According to GFN1-xTB (tight binding), Ge3Si8C (Cm) (uniaxial strain ∥ [100]: -4.5%, transverse dimensions constant) has a density of states within about 0.4 eV of the Fermi level of 0.117 states/eV per atom, an energy relative to the unstrained cell of 12.14 meV/atom and a uniaxial stress, positive in tension of -4.060 GPa.

According to PBEsol, Ta2S5 (Pmm2) has a density of states within about 0.4 eV of the Fermi level of 0.336 states/eV per atom.

According to r2SCAN+rVV10, Si7C9 (Pmm2) has a density of states within about 0.4 eV of the Fermi level of 0.052 states/eV per atom.

According to r2SCAN+rVV10, copper(II) oxide (CuO) (P4/nmm) has a density of states within about 0.4 eV of the Fermi level of 0.464 states/eV per atom.

According to PBEsol, Ti3Ta3Al2C4 (P-3m1) (+1.6% biaxial strain in (11-20), no Poisson relaxation) has a density of states within about 0.4 eV of the Fermi level of 0.305 states/eV per atom.

According to PBEsol, Tl4AgScH8 (Cmmm) has a density of states within about 0.4 eV of the Fermi level of 0.282 states/eV per atom.

At the rev-vdW-DF2 level, MoReTe4 (P-3m1) (remark: doubtful) shows a density of states within about 0.4 eV of the Fermi level of 0.510 states/eV per atom and a spin polarisation near the Fermi level of 11.22 %.

At the PBEsol level, ZrSi5C4Ge2 (P3m1) shows a density of states within about 0.4 eV of the Fermi level of 0.269 states/eV per atom.

At the PW91 level, klockmannite copper monoselenide (P6_3/mmc) (initial structure: P63/mmc) shows a density of states within about 0.4 eV of the Fermi level of 0.342 states/eV per atom.

According to PBEsol, TaTi2Si3C6 (P3m1) (remark: doubtful: the average over energy may be far from the value at the Fermi level itself, and can even change the other way) has a density of states within about 0.4 eV of the Fermi level of 0.181 states/eV per atom.

According to PBEsol, ordered Ta0.5Nb0.5Si2 (P2) (strained +3.38% in shear between [001] and [100]) has a density of states within about 0.4 eV of the Fermi level of 0.309 states/eV per atom, an energy relative to the unstrained cell of 7.409 meV/atom and a shear stress of 4.853 GPa.

According to r²SCAN, TiMo2ReS8 (P3m1) has a density of states within about 0.4 eV of the Fermi level of 0.254 states/eV per atom, a spin polarisation near the Fermi level of 38.83 % and a largest spin moment on one atom of 0.622 μB.

According to LAK, ordered Zr5Al0.5Ga0.5Pb3 (P-31m) (keeping the Zr10AlGaSn6 lattice) has a density of states within about 0.4 eV of the Fermi level of 0.537 states/eV per atom.

According to PBE, Pb11Si (P1) (remark: doubtful) has a density of states within about 0.4 eV of the Fermi level of 0.439 states/eV per atom.

According to LDA, ordered PdTeSe0.5S0.5 (P3m1) (P3m1 chemical order, 12% hetero-pairs) has a density of states within about 0.4 eV of the Fermi level of 0.442 states/eV per atom and an energy relative to the P3m1 order with 50% unlike pairs of 20.11 meV/atom.

At the PBE+rVV10L level, TaFe (Cmmm) shows a density of states within about 0.4 eV of the Fermi level of 0.868 states/eV per atom and a largest spin moment on one atom of 1.656 μB.